Simulation summary

Boltzmann equation in r²SCAN+U, with Gd's mass set to 56.5 run on orthorhombic TiGd2O5, temperature: 300, mass of: Gd, mass: 56.5 (remark: without scattering by spins) finished: average lattice thermal conductivity at 300 K (BTE, r2SCAN+U) with the atomic mass of one element changed = 8.02 W/(m K), maximum directional κ_lat at T = 300 K from the phonon BTE with r²SCAN+U force constants and an artificial mass for one element = 11.61 W/(m K), smallest principal value of the lattice thermal conductivity tensor at 300 K from the Boltzmann transport equation with r²SCAN+U and a modified mass for one element = 6.16 W/(m K), lattice thermal conductivity anisotropy ratio κ_max/κ_min at 300 K (BTE, r2SCAN+U, one element's mass changed) = 1.89, directionally averaged lattice thermal conductivity of the isotopically pure crystal at 300 K from the Boltzmann transport equation using r²SCAN+U, with an altered atomic mass for one element = 8.07 W/(m K), lattice thermal conductivity along the a axis at 300 K from the Boltzmann transport equation using r²SCAN+U, with the mass of one element altered = 6.16 W/(m K)
Boltzmann equation in r²SCAN+U, with Zn's mass set to 209 run on ZnMnFe4O8 (F-43m), temperature: 300, grain: 50, mass of: Zn, mass: 209.0 (remark: without scattering by spins) finished: average lattice thermal conductivity at 300 K (BTE, r2SCAN+U) with the atomic mass of one element changed = 11.46 W/(m K), maximum directional κ_lat at T = 300 K from the phonon BTE with r²SCAN+U force constants and an artificial mass for one element = 11.46 W/(m K), smallest principal value of the lattice thermal conductivity tensor at 300 K from the Boltzmann transport equation with r²SCAN+U and a modified mass for one element = 11.46 W/(m K), lattice thermal conductivity anisotropy ratio κ_max/κ_min at 300 K (BTE, r2SCAN+U, one element's mass changed) = 1.00, directionally averaged lattice thermal conductivity of the isotopically pure crystal at 300 K from the Boltzmann transport equation using r²SCAN+U, with an altered atomic mass for one element = 11.82 W/(m K), lattice thermal conductivity along the a axis at 300 K from the Boltzmann transport equation using r²SCAN+U, with the mass of one element altered = 11.46 W/(m K)
Boltzmann equation in r²SCAN+U, with Ca's mass set to 112.4 run on CaCu2O4 (I41/a), temperature: 300, mass of: Ca, mass: 112.4 finished: average lattice thermal conductivity at 300 K (BTE, r2SCAN+U) with the atomic mass of one element changed = 13.10 W/(m K), maximum directional κ_lat at T = 300 K from the phonon BTE with r²SCAN+U force constants and an artificial mass for one element = 14.88 W/(m K), smallest principal value of the lattice thermal conductivity tensor at 300 K from the Boltzmann transport equation with r²SCAN+U and a modified mass for one element = 12.21 W/(m K), lattice thermal conductivity anisotropy ratio κ_max/κ_min at 300 K (BTE, r2SCAN+U, one element's mass changed) = 1.22, directionally averaged lattice thermal conductivity of the isotopically pure crystal at 300 K from the Boltzmann transport equation using r²SCAN+U, with an altered atomic mass for one element = 13.34 W/(m K), average phonon linewidth-to-frequency ratio at 300 K from the r2SCAN+U Boltzmann transport equation with the mass of one element modified = 1.13 %
Boltzmann equation in r²SCAN+U, with Mg's mass set to 52 run on MgTi2O5 (C2/c), temperature: 300, mass of: Mg, mass: 52.0 finished: average lattice thermal conductivity at 300 K (BTE, r2SCAN+U) with the atomic mass of one element changed = 7.61 W/(m K), maximum directional κ_lat at T = 300 K from the phonon BTE with r²SCAN+U force constants and an artificial mass for one element = 8.45 W/(m K), smallest principal value of the lattice thermal conductivity tensor at 300 K from the Boltzmann transport equation with r²SCAN+U and a modified mass for one element = 7.18 W/(m K), lattice thermal conductivity anisotropy ratio κ_max/κ_min at 300 K (BTE, r2SCAN+U, one element's mass changed) = 1.18, directionally averaged lattice thermal conductivity of the isotopically pure crystal at 300 K from the Boltzmann transport equation using r²SCAN+U, with an altered atomic mass for one element = 7.68 W/(m K), average phonon linewidth-to-frequency ratio at 300 K from the r2SCAN+U Boltzmann transport equation with the mass of one element modified = 2.43 %
Boltzmann equation in r²SCAN+U, with Lu's mass set to 69.7 run on CuLuO2 (#166), temperature: 300, mass of: Lu, mass: 69.7 finished: average lattice thermal conductivity at 300 K (BTE, r2SCAN+U) with the atomic mass of one element changed = 22.37 W/(m K), maximum directional κ_lat at T = 300 K from the phonon BTE with r²SCAN+U force constants and an artificial mass for one element = 26.19 W/(m K), smallest principal value of the lattice thermal conductivity tensor at 300 K from the Boltzmann transport equation with r²SCAN+U and a modified mass for one element = 20.45 W/(m K), lattice thermal conductivity anisotropy ratio κ_max/κ_min at 300 K (BTE, r2SCAN+U, one element's mass changed) = 1.28, directionally averaged lattice thermal conductivity of the isotopically pure crystal at 300 K from the Boltzmann transport equation using r²SCAN+U, with an altered atomic mass for one element = 22.89 W/(m K), average phonon linewidth-to-frequency ratio at 300 K from the r2SCAN+U Boltzmann transport equation with the mass of one element modified = 1.40 %
Boltzmann equation in r²SCAN+U, with V's mass set to 24.3 run on VMg4O5 (#87), temperature: 300, grain: 20, mass of: V, mass: 24.3 (remark: without scattering by spins) finished: average lattice thermal conductivity at 300 K (BTE, r2SCAN+U) with the atomic mass of one element changed = 38.74 W/(m K), maximum directional κ_lat at T = 300 K from the phonon BTE with r²SCAN+U force constants and an artificial mass for one element = 39.17 W/(m K), smallest principal value of the lattice thermal conductivity tensor at 300 K from the Boltzmann transport equation with r²SCAN+U and a modified mass for one element = 37.87 W/(m K), lattice thermal conductivity anisotropy ratio κ_max/κ_min at 300 K (BTE, r2SCAN+U, one element's mass changed) = 1.03, directionally averaged lattice thermal conductivity of the isotopically pure crystal at 300 K from the Boltzmann transport equation using r²SCAN+U, with an altered atomic mass for one element = 41.86 W/(m K), lattice thermal conductivity along the a axis at 300 K from the Boltzmann transport equation using r²SCAN+U, with the mass of one element altered = 39.17 W/(m K)
Boltzmann equation in r²SCAN+U, with Mo's mass set to 27 run on MoAlO3 (#11), temperature: 300, mass of: Mo, mass: 27.0 (remark: without scattering by spins) finished: average lattice thermal conductivity at 300 K (BTE, r2SCAN+U) with the atomic mass of one element changed = 37.45 W/(m K), maximum directional κ_lat at T = 300 K from the phonon BTE with r²SCAN+U force constants and an artificial mass for one element = 56.77 W/(m K), smallest principal value of the lattice thermal conductivity tensor at 300 K from the Boltzmann transport equation with r²SCAN+U and a modified mass for one element = 20.33 W/(m K), lattice thermal conductivity anisotropy ratio κ_max/κ_min at 300 K (BTE, r2SCAN+U, one element's mass changed) = 2.79, directionally averaged lattice thermal conductivity of the isotopically pure crystal at 300 K from the Boltzmann transport equation using r²SCAN+U, with an altered atomic mass for one element = 37.87 W/(m K), lattice thermal conductivity along the a axis at 300 K from the Boltzmann transport equation using r²SCAN+U, with the mass of one element altered = 34.91 W/(m K)
Boltzmann equation in r²SCAN+U, with Mg's mass set to 300 run on GaFeMgO4 (#91), temperature: 300, mass of: Mg, mass: 300.0 (remark: without scattering by spins) finished: average lattice thermal conductivity at 300 K (BTE, r2SCAN+U) with the atomic mass of one element changed = 14.50 W/(m K), maximum directional κ_lat at T = 300 K from the phonon BTE with r²SCAN+U force constants and an artificial mass for one element = 15.56 W/(m K), smallest principal value of the lattice thermal conductivity tensor at 300 K from the Boltzmann transport equation with r²SCAN+U and a modified mass for one element = 13.97 W/(m K), lattice thermal conductivity anisotropy ratio κ_max/κ_min at 300 K (BTE, r2SCAN+U, one element's mass changed) = 1.11, directionally averaged lattice thermal conductivity of the isotopically pure crystal at 300 K from the Boltzmann transport equation using r²SCAN+U, with an altered atomic mass for one element = 15.32 W/(m K), lattice thermal conductivity along the a axis at 300 K from the Boltzmann transport equation using r²SCAN+U, with the mass of one element altered = 13.97 W/(m K)
Boltzmann equation in r²SCAN+U, with Ag's mass set to 63.5 run on V6Ag11O26 (#2), temperature: 300, mass of: Ag, mass: 63.5 (remark: without scattering by spins) finished: average lattice thermal conductivity at 300 K (BTE, r2SCAN+U) with the atomic mass of one element changed = 1.58 W/(m K), maximum directional κ_lat at T = 300 K from the phonon BTE with r²SCAN+U force constants and an artificial mass for one element = 2.03 W/(m K), smallest principal value of the lattice thermal conductivity tensor at 300 K from the Boltzmann transport equation with r²SCAN+U and a modified mass for one element = 1.27 W/(m K), lattice thermal conductivity anisotropy ratio κ_max/κ_min at 300 K (BTE, r2SCAN+U, one element's mass changed) = 1.60, directionally averaged lattice thermal conductivity of the isotopically pure crystal at 300 K from the Boltzmann transport equation using r²SCAN+U, with an altered atomic mass for one element = 1.59 W/(m K), lattice thermal conductivity along the a axis at 300 K from the Boltzmann transport equation using r²SCAN+U, with the mass of one element altered = 1.45 W/(m K)
Boltzmann equation in r²SCAN+U, with Sr's mass set to 137.3 run on Sr6YMnB6O18 (#2), temperature: 300, mass of: Sr, mass: 137.3 (remark: without scattering by spins) finished: average lattice thermal conductivity at 300 K (BTE, r2SCAN+U) with the atomic mass of one element changed = 1.81 W/(m K), maximum directional κ_lat at T = 300 K from the phonon BTE with r²SCAN+U force constants and an artificial mass for one element = 1.99 W/(m K), smallest principal value of the lattice thermal conductivity tensor at 300 K from the Boltzmann transport equation with r²SCAN+U and a modified mass for one element = 1.68 W/(m K), lattice thermal conductivity anisotropy ratio κ_max/κ_min at 300 K (BTE, r2SCAN+U, one element's mass changed) = 1.19, directionally averaged lattice thermal conductivity of the isotopically pure crystal at 300 K from the Boltzmann transport equation using r²SCAN+U, with an altered atomic mass for one element = 1.82 W/(m K), lattice thermal conductivity along the a axis at 300 K from the Boltzmann transport equation using r²SCAN+U, with the mass of one element altered = 1.80 W/(m K)
Boltzmann equation in r²SCAN+U, with V's mass set to 24.3 run on VMg2O3 (#164), temperature: 300, grain: 50, mass of: V, mass: 24.3 (remark: without scattering by spins) finished: average lattice thermal conductivity at 300 K (BTE, r2SCAN+U) with the atomic mass of one element changed = 42.31 W/(m K), maximum directional κ_lat at T = 300 K from the phonon BTE with r²SCAN+U force constants and an artificial mass for one element = 43.76 W/(m K), smallest principal value of the lattice thermal conductivity tensor at 300 K from the Boltzmann transport equation with r²SCAN+U and a modified mass for one element = 41.58 W/(m K), lattice thermal conductivity anisotropy ratio κ_max/κ_min at 300 K (BTE, r2SCAN+U, one element's mass changed) = 1.05, directionally averaged lattice thermal conductivity of the isotopically pure crystal at 300 K from the Boltzmann transport equation using r²SCAN+U, with an altered atomic mass for one element = 47.73 W/(m K), lattice thermal conductivity along the a axis at 300 K from the Boltzmann transport equation using r²SCAN+U, with the mass of one element altered = 41.58 W/(m K)
Boltzmann equation in r²SCAN+U, with Mg's mass set to 96 run on Ni4MgO8 (#166), temperature: 300, mass of: Mg, mass: 96.0 (remark: without scattering by spins) finished: average lattice thermal conductivity at 300 K (BTE, r2SCAN+U) with the atomic mass of one element changed = 20.81 W/(m K), maximum directional κ_lat at T = 300 K from the phonon BTE with r²SCAN+U force constants and an artificial mass for one element = 27.01 W/(m K), smallest principal value of the lattice thermal conductivity tensor at 300 K from the Boltzmann transport equation with r²SCAN+U and a modified mass for one element = 8.40 W/(m K), lattice thermal conductivity anisotropy ratio κ_max/κ_min at 300 K (BTE, r2SCAN+U, one element's mass changed) = 3.22, directionally averaged lattice thermal conductivity of the isotopically pure crystal at 300 K from the Boltzmann transport equation using r²SCAN+U, with an altered atomic mass for one element = 22.07 W/(m K), lattice thermal conductivity along the a axis at 300 K from the Boltzmann transport equation using r²SCAN+U, with the mass of one element altered = 27.01 W/(m K)
Boltzmann equation in r²SCAN+U, with Ga's mass set to 52 run on VGaO4 (#63), temperature: 300, mass of: Ga, mass: 52.0 finished: average lattice thermal conductivity at 300 K (BTE, r2SCAN+U) with the atomic mass of one element changed = 13.59 W/(m K), maximum directional κ_lat at T = 300 K from the phonon BTE with r²SCAN+U force constants and an artificial mass for one element = 16.47 W/(m K), smallest principal value of the lattice thermal conductivity tensor at 300 K from the Boltzmann transport equation with r²SCAN+U and a modified mass for one element = 11.73 W/(m K), lattice thermal conductivity anisotropy ratio κ_max/κ_min at 300 K (BTE, r2SCAN+U, one element's mass changed) = 1.40, directionally averaged lattice thermal conductivity of the isotopically pure crystal at 300 K from the Boltzmann transport equation using r²SCAN+U, with an altered atomic mass for one element = 13.65 W/(m K), average phonon linewidth-to-frequency ratio at 300 K from the r2SCAN+U Boltzmann transport equation with the mass of one element modified = 1.52 %
Boltzmann equation in r²SCAN+U, with Ge's mass set to 28.1 run on Ni2GeO4 (#227), temperature: 300, grain: 20, mass of: Ge, mass: 28.1 (remark: without scattering by spins) finished: average lattice thermal conductivity at 300 K (BTE, r2SCAN+U) with the atomic mass of one element changed = 33.82 W/(m K), maximum directional κ_lat at T = 300 K from the phonon BTE with r²SCAN+U force constants and an artificial mass for one element = 33.82 W/(m K), smallest principal value of the lattice thermal conductivity tensor at 300 K from the Boltzmann transport equation with r²SCAN+U and a modified mass for one element = 33.82 W/(m K), lattice thermal conductivity anisotropy ratio κ_max/κ_min at 300 K (BTE, r2SCAN+U, one element's mass changed) = 1.00, directionally averaged lattice thermal conductivity of the isotopically pure crystal at 300 K from the Boltzmann transport equation using r²SCAN+U, with an altered atomic mass for one element = 34.76 W/(m K), lattice thermal conductivity along the a axis at 300 K from the Boltzmann transport equation using r²SCAN+U, with the mass of one element altered = 33.82 W/(m K)
Boltzmann equation in r²SCAN+U, with Zn's mass set to 112.4 run on Cu2ZnO4 (I41/amd), temperature: 300, mass of: Zn, mass: 112.4 finished: average lattice thermal conductivity at 300 K (BTE, r2SCAN+U) with the atomic mass of one element changed = 19.17 W/(m K), maximum directional κ_lat at T = 300 K from the phonon BTE with r²SCAN+U force constants and an artificial mass for one element = 25.68 W/(m K), smallest principal value of the lattice thermal conductivity tensor at 300 K from the Boltzmann transport equation with r²SCAN+U and a modified mass for one element = 6.14 W/(m K), lattice thermal conductivity anisotropy ratio κ_max/κ_min at 300 K (BTE, r2SCAN+U, one element's mass changed) = 4.18, directionally averaged lattice thermal conductivity of the isotopically pure crystal at 300 K from the Boltzmann transport equation using r²SCAN+U, with an altered atomic mass for one element = 20.40 W/(m K), average phonon linewidth-to-frequency ratio at 300 K from the r2SCAN+U Boltzmann transport equation with the mass of one element modified = 1.26 %
Boltzmann equation in r²SCAN+U, with Ba's mass set to 40.1 run on Au2BaO4 (#88), temperature: 300, mass of: Ba, mass: 40.1 finished: average lattice thermal conductivity at 300 K (BTE, r2SCAN+U) with the atomic mass of one element changed = 11.96 W/(m K), maximum directional κ_lat at T = 300 K from the phonon BTE with r²SCAN+U force constants and an artificial mass for one element = 14.42 W/(m K), smallest principal value of the lattice thermal conductivity tensor at 300 K from the Boltzmann transport equation with r²SCAN+U and a modified mass for one element = 10.74 W/(m K), lattice thermal conductivity anisotropy ratio κ_max/κ_min at 300 K (BTE, r2SCAN+U, one element's mass changed) = 1.34, directionally averaged lattice thermal conductivity of the isotopically pure crystal at 300 K from the Boltzmann transport equation using r²SCAN+U, with an altered atomic mass for one element = 11.98 W/(m K), average phonon linewidth-to-frequency ratio at 300 K from the r2SCAN+U Boltzmann transport equation with the mass of one element modified = 1.44 %
Boltzmann equation in r²SCAN+U, with Li's mass set to 1.5 run on Mn3Li4O8 (#166), temperature: 300, mass of: Li, mass: 1.5 (remark: without scattering by spins) finished: average lattice thermal conductivity at 300 K (BTE, r2SCAN+U) with the atomic mass of one element changed = 27.36 W/(m K), maximum directional κ_lat at T = 300 K from the phonon BTE with r²SCAN+U force constants and an artificial mass for one element = 34.61 W/(m K), smallest principal value of the lattice thermal conductivity tensor at 300 K from the Boltzmann transport equation with r²SCAN+U and a modified mass for one element = 12.85 W/(m K), lattice thermal conductivity anisotropy ratio κ_max/κ_min at 300 K (BTE, r2SCAN+U, one element's mass changed) = 2.69, directionally averaged lattice thermal conductivity of the isotopically pure crystal at 300 K from the Boltzmann transport equation using r²SCAN+U, with an altered atomic mass for one element = 27.40 W/(m K), lattice thermal conductivity along the a axis at 300 K from the Boltzmann transport equation using r²SCAN+U, with the mass of one element altered = 34.61 W/(m K)
Boltzmann equation in r²SCAN+U, with Te's mass set to 52 run on inverse trirutile Cr2TeO6, temperature: 300, mass of: Te, mass: 52.0 (remark: without scattering by spins) finished: average lattice thermal conductivity at 300 K (BTE, r2SCAN+U) with the atomic mass of one element changed = 50.90 W/(m K), maximum directional κ_lat at T = 300 K from the phonon BTE with r²SCAN+U force constants and an artificial mass for one element = 64.24 W/(m K), smallest principal value of the lattice thermal conductivity tensor at 300 K from the Boltzmann transport equation with r²SCAN+U and a modified mass for one element = 44.23 W/(m K), lattice thermal conductivity anisotropy ratio κ_max/κ_min at 300 K (BTE, r2SCAN+U, one element's mass changed) = 1.45, directionally averaged lattice thermal conductivity of the isotopically pure crystal at 300 K from the Boltzmann transport equation using r²SCAN+U, with an altered atomic mass for one element = 52.07 W/(m K), lattice thermal conductivity along the a axis at 300 K from the Boltzmann transport equation using r²SCAN+U, with the mass of one element altered = 44.23 W/(m K)
Boltzmann equation in r²SCAN+U, with Ni's mass set to 209 run on NiBi2O6 (#136), temperature: 300, mass of: Ni, mass: 209.0 (remark: without scattering by spins) finished: average lattice thermal conductivity at 300 K (BTE, r2SCAN+U) with the atomic mass of one element changed = 11.76 W/(m K), maximum directional κ_lat at T = 300 K from the phonon BTE with r²SCAN+U force constants and an artificial mass for one element = 12.21 W/(m K), smallest principal value of the lattice thermal conductivity tensor at 300 K from the Boltzmann transport equation with r²SCAN+U and a modified mass for one element = 11.54 W/(m K), lattice thermal conductivity anisotropy ratio κ_max/κ_min at 300 K (BTE, r2SCAN+U, one element's mass changed) = 1.06, directionally averaged lattice thermal conductivity of the isotopically pure crystal at 300 K from the Boltzmann transport equation using r²SCAN+U, with an altered atomic mass for one element = 12.05 W/(m K), lattice thermal conductivity along the a axis at 300 K from the Boltzmann transport equation using r²SCAN+U, with the mass of one element altered = 11.54 W/(m K)
Boltzmann equation in r²SCAN+U, with Mo's mass set to 27 run on MgMo2O4 (Fd-3m), temperature: 300, grain: 50, mass of: Mo, mass: 27.0 (remark: without scattering by spins) finished: average lattice thermal conductivity at 300 K (BTE, r2SCAN+U) with the atomic mass of one element changed = 40.00 W/(m K), maximum directional κ_lat at T = 300 K from the phonon BTE with r²SCAN+U force constants and an artificial mass for one element = 40.00 W/(m K), smallest principal value of the lattice thermal conductivity tensor at 300 K from the Boltzmann transport equation with r²SCAN+U and a modified mass for one element = 40.00 W/(m K), lattice thermal conductivity anisotropy ratio κ_max/κ_min at 300 K (BTE, r2SCAN+U, one element's mass changed) = 1.00, directionally averaged lattice thermal conductivity of the isotopically pure crystal at 300 K from the Boltzmann transport equation using r²SCAN+U, with an altered atomic mass for one element = 41.72 W/(m K), lattice thermal conductivity along the a axis at 300 K from the Boltzmann transport equation using r²SCAN+U, with the mass of one element altered = 40.00 W/(m K)
Boltzmann equation in r²SCAN+U, with Mn's mass set to 300 run on CoMn2O4 (I41/amd), temperature: 300, mass of: Mn, mass: 300.0 (remark: without scattering by spins) finished: average lattice thermal conductivity at 300 K (BTE, r2SCAN+U) with the atomic mass of one element changed = 18.31 W/(m K), maximum directional κ_lat at T = 300 K from the phonon BTE with r²SCAN+U force constants and an artificial mass for one element = 21.49 W/(m K), smallest principal value of the lattice thermal conductivity tensor at 300 K from the Boltzmann transport equation with r²SCAN+U and a modified mass for one element = 11.95 W/(m K), lattice thermal conductivity anisotropy ratio κ_max/κ_min at 300 K (BTE, r2SCAN+U, one element's mass changed) = 1.80, directionally averaged lattice thermal conductivity of the isotopically pure crystal at 300 K from the Boltzmann transport equation using r²SCAN+U, with an altered atomic mass for one element = 18.32 W/(m K), lattice thermal conductivity along the a axis at 300 K from the Boltzmann transport equation using r²SCAN+U, with the mass of one element altered = 21.49 W/(m K)
Boltzmann equation in r²SCAN+U, with Sb's mass set to 53 run on VMnSbO6 (#60), temperature: 300, mass of: Sb, mass: 53.0 (remark: without scattering by spins) finished: average lattice thermal conductivity at 300 K (BTE, r2SCAN+U) with the atomic mass of one element changed = 7.32 W/(m K), maximum directional κ_lat at T = 300 K from the phonon BTE with r²SCAN+U force constants and an artificial mass for one element = 10.34 W/(m K), smallest principal value of the lattice thermal conductivity tensor at 300 K from the Boltzmann transport equation with r²SCAN+U and a modified mass for one element = 4.51 W/(m K), lattice thermal conductivity anisotropy ratio κ_max/κ_min at 300 K (BTE, r2SCAN+U, one element's mass changed) = 2.29, directionally averaged lattice thermal conductivity of the isotopically pure crystal at 300 K from the Boltzmann transport equation using r²SCAN+U, with an altered atomic mass for one element = 7.35 W/(m K), lattice thermal conductivity along the a axis at 300 K from the Boltzmann transport equation using r²SCAN+U, with the mass of one element altered = 7.11 W/(m K)
Boltzmann equation in r²SCAN+U, with Cs's mass set to 23 run on CuCsO2 (#63), temperature: 300, mass of: Cs, mass: 23.0 finished: average lattice thermal conductivity at 300 K (BTE, r2SCAN+U) with the atomic mass of one element changed = 4.47 W/(m K), maximum directional κ_lat at T = 300 K from the phonon BTE with r²SCAN+U force constants and an artificial mass for one element = 10.47 W/(m K), smallest principal value of the lattice thermal conductivity tensor at 300 K from the Boltzmann transport equation with r²SCAN+U and a modified mass for one element = 1.41 W/(m K), lattice thermal conductivity anisotropy ratio κ_max/κ_min at 300 K (BTE, r2SCAN+U, one element's mass changed) = 7.45, directionally averaged lattice thermal conductivity of the isotopically pure crystal at 300 K from the Boltzmann transport equation using r²SCAN+U, with an altered atomic mass for one element = 4.52 W/(m K), average phonon linewidth-to-frequency ratio at 300 K from the r2SCAN+U Boltzmann transport equation with the mass of one element modified = 3.46 %
Boltzmann equation in r²SCAN+U, with Ni's mass set to 300 run on Mn3Ni2O8 (#12), temperature: 300, mass of: Ni, mass: 300.0 (remark: without scattering by spins) finished: average lattice thermal conductivity at 300 K (BTE, r2SCAN+U) with the atomic mass of one element changed = 18.36 W/(m K), maximum directional κ_lat at T = 300 K from the phonon BTE with r²SCAN+U force constants and an artificial mass for one element = 22.84 W/(m K), smallest principal value of the lattice thermal conductivity tensor at 300 K from the Boltzmann transport equation with r²SCAN+U and a modified mass for one element = 12.96 W/(m K), lattice thermal conductivity anisotropy ratio κ_max/κ_min at 300 K (BTE, r2SCAN+U, one element's mass changed) = 1.76, directionally averaged lattice thermal conductivity of the isotopically pure crystal at 300 K from the Boltzmann transport equation using r²SCAN+U, with an altered atomic mass for one element = 19.26 W/(m K), lattice thermal conductivity along the a axis at 300 K from the Boltzmann transport equation using r²SCAN+U, with the mass of one element altered = 13.17 W/(m K)
Boltzmann equation in r²SCAN+U, with K's mass set to 85.5 run on NiKIO6 (#149), temperature: 300, mass of: K, mass: 85.5 finished: average lattice thermal conductivity at 300 K (BTE, r2SCAN+U) with the atomic mass of one element changed = 8.18 W/(m K), maximum directional κ_lat at T = 300 K from the phonon BTE with r²SCAN+U force constants and an artificial mass for one element = 11.56 W/(m K), smallest principal value of the lattice thermal conductivity tensor at 300 K from the Boltzmann transport equation with r²SCAN+U and a modified mass for one element = 1.40 W/(m K), lattice thermal conductivity anisotropy ratio κ_max/κ_min at 300 K (BTE, r2SCAN+U, one element's mass changed) = 8.23, directionally averaged lattice thermal conductivity of the isotopically pure crystal at 300 K from the Boltzmann transport equation using r²SCAN+U, with an altered atomic mass for one element = 8.32 W/(m K), average phonon linewidth-to-frequency ratio at 300 K from the r2SCAN+U Boltzmann transport equation with the mass of one element modified = 0.80 %
Boltzmann equation in r²SCAN+U+rVV10, with Ca's mass set to 200 run on V3Ca2O8 (#12), temperature: 300, grain: 50, mass of: Ca, mass: 200.0 (remark: without scattering by spins) finished: average lattice thermal conductivity at 300 K (BTE, r2SCAN+U) with the atomic mass of one element changed = 5.20 W/(m K), maximum directional κ_lat at T = 300 K from the phonon BTE with r²SCAN+U force constants and an artificial mass for one element = 5.99 W/(m K), smallest principal value of the lattice thermal conductivity tensor at 300 K from the Boltzmann transport equation with r²SCAN+U and a modified mass for one element = 4.57 W/(m K), lattice thermal conductivity anisotropy ratio κ_max/κ_min at 300 K (BTE, r2SCAN+U, one element's mass changed) = 1.31, directionally averaged lattice thermal conductivity of the isotopically pure crystal at 300 K from the Boltzmann transport equation using r²SCAN+U, with an altered atomic mass for one element = 5.27 W/(m K), lattice thermal conductivity along the a axis at 300 K from the Boltzmann transport equation using r²SCAN+U, with the mass of one element altered = 5.38 W/(m K)
Boltzmann equation in r²SCAN+U, with W's mass set to 96 run on NiGaW2O8 (Pc), temperature: 300, mass of: W, mass: 96.0 (remark: without scattering by spins) finished: average lattice thermal conductivity at 300 K (BTE, r2SCAN+U) with the atomic mass of one element changed = 6.43 W/(m K), maximum directional κ_lat at T = 300 K from the phonon BTE with r²SCAN+U force constants and an artificial mass for one element = 8.05 W/(m K), smallest principal value of the lattice thermal conductivity tensor at 300 K from the Boltzmann transport equation with r²SCAN+U and a modified mass for one element = 5.61 W/(m K), lattice thermal conductivity anisotropy ratio κ_max/κ_min at 300 K (BTE, r2SCAN+U, one element's mass changed) = 1.44, directionally averaged lattice thermal conductivity of the isotopically pure crystal at 300 K from the Boltzmann transport equation using r²SCAN+U, with an altered atomic mass for one element = 6.46 W/(m K), lattice thermal conductivity along the a axis at 300 K from the Boltzmann transport equation using r²SCAN+U, with the mass of one element altered = 8.05 W/(m K)
Boltzmann equation in r²SCAN+U, with Mg's mass set to 300 run on Fe2MgCu3O8 (#12), temperature: 300, grain: 20, mass of: Mg, mass: 300.0 (remark: without scattering by electrons or spins) finished: average lattice thermal conductivity at 300 K (BTE, r2SCAN+U) with the atomic mass of one element changed = 11.58 W/(m K), maximum directional κ_lat at T = 300 K from the phonon BTE with r²SCAN+U force constants and an artificial mass for one element = 12.45 W/(m K), smallest principal value of the lattice thermal conductivity tensor at 300 K from the Boltzmann transport equation with r²SCAN+U and a modified mass for one element = 10.23 W/(m K), lattice thermal conductivity anisotropy ratio κ_max/κ_min at 300 K (BTE, r2SCAN+U, one element's mass changed) = 1.22, directionally averaged lattice thermal conductivity of the isotopically pure crystal at 300 K from the Boltzmann transport equation using r²SCAN+U, with an altered atomic mass for one element = 12.29 W/(m K), lattice thermal conductivity along the a axis at 300 K from the Boltzmann transport equation using r²SCAN+U, with the mass of one element altered = 10.23 W/(m K)
Boltzmann equation in r²SCAN+U, with Ni's mass set to 300 run on Cu2NiSiO5 (C2/m), temperature: 300, mass of: Ni, mass: 300.0 (remark: without scattering by spins) finished: average lattice thermal conductivity at 300 K (BTE, r2SCAN+U) with the atomic mass of one element changed = 5.67 W/(m K), maximum directional κ_lat at T = 300 K from the phonon BTE with r²SCAN+U force constants and an artificial mass for one element = 7.41 W/(m K), smallest principal value of the lattice thermal conductivity tensor at 300 K from the Boltzmann transport equation with r²SCAN+U and a modified mass for one element = 3.89 W/(m K), lattice thermal conductivity anisotropy ratio κ_max/κ_min at 300 K (BTE, r2SCAN+U, one element's mass changed) = 1.91, directionally averaged lattice thermal conductivity of the isotopically pure crystal at 300 K from the Boltzmann transport equation using r²SCAN+U, with an altered atomic mass for one element = 5.79 W/(m K), lattice thermal conductivity along the a axis at 300 K from the Boltzmann transport equation using r²SCAN+U, with the mass of one element altered = 6.22 W/(m K)
Boltzmann equation in r²SCAN+U, with La's mass set to 88.9 run on double perovskite TiNiLa2O6, temperature: 300, grain: 50, mass of: La, mass: 88.9 (remark: without scattering by spins) finished: average lattice thermal conductivity at 300 K (BTE, r2SCAN+U) with the atomic mass of one element changed = 4.48 W/(m K), maximum directional κ_lat at T = 300 K from the phonon BTE with r²SCAN+U force constants and an artificial mass for one element = 4.83 W/(m K), smallest principal value of the lattice thermal conductivity tensor at 300 K from the Boltzmann transport equation with r²SCAN+U and a modified mass for one element = 4.05 W/(m K), lattice thermal conductivity anisotropy ratio κ_max/κ_min at 300 K (BTE, r2SCAN+U, one element's mass changed) = 1.19, directionally averaged lattice thermal conductivity of the isotopically pure crystal at 300 K from the Boltzmann transport equation using r²SCAN+U, with an altered atomic mass for one element = 4.49 W/(m K), lattice thermal conductivity along the a axis at 300 K from the Boltzmann transport equation using r²SCAN+U, with the mass of one element altered = 4.82 W/(m K)
Boltzmann equation in r²SCAN+U, with P's mass set to 74.9 run on Cu5O10P2 (#2), temperature: 300, mass of: P, mass: 74.9 (remark: without scattering by spins) finished: average lattice thermal conductivity at 300 K (BTE, r2SCAN+U) with the atomic mass of one element changed = 1.63 W/(m K), maximum directional κ_lat at T = 300 K from the phonon BTE with r²SCAN+U force constants and an artificial mass for one element = 2.19 W/(m K), smallest principal value of the lattice thermal conductivity tensor at 300 K from the Boltzmann transport equation with r²SCAN+U and a modified mass for one element = 0.99 W/(m K), lattice thermal conductivity anisotropy ratio κ_max/κ_min at 300 K (BTE, r2SCAN+U, one element's mass changed) = 2.20, directionally averaged lattice thermal conductivity of the isotopically pure crystal at 300 K from the Boltzmann transport equation using r²SCAN+U, with an altered atomic mass for one element = 1.63 W/(m K), lattice thermal conductivity along the a axis at 300 K from the Boltzmann transport equation using r²SCAN+U, with the mass of one element altered = 1.80 W/(m K)
Boltzmann equation in r²SCAN+U, with Fe's mass set to 180 run on FeMgGe2O6 (#15), temperature: 300, mass of: Fe, mass: 180.0 (remark: without scattering by spins) finished: average lattice thermal conductivity at 300 K (BTE, r2SCAN+U) with the atomic mass of one element changed = 6.89 W/(m K), maximum directional κ_lat at T = 300 K from the phonon BTE with r²SCAN+U force constants and an artificial mass for one element = 8.97 W/(m K), smallest principal value of the lattice thermal conductivity tensor at 300 K from the Boltzmann transport equation with r²SCAN+U and a modified mass for one element = 5.54 W/(m K), lattice thermal conductivity anisotropy ratio κ_max/κ_min at 300 K (BTE, r2SCAN+U, one element's mass changed) = 1.62, directionally averaged lattice thermal conductivity of the isotopically pure crystal at 300 K from the Boltzmann transport equation using r²SCAN+U, with an altered atomic mass for one element = 6.98 W/(m K), lattice thermal conductivity along the a axis at 300 K from the Boltzmann transport equation using r²SCAN+U, with the mass of one element altered = 5.93 W/(m K)